First-principles data

SnGe (I-4m2), -1% biaxial strain in the (110) plane; GFN1-xTB (tight binding); volume per atom 19.8 Å³/atom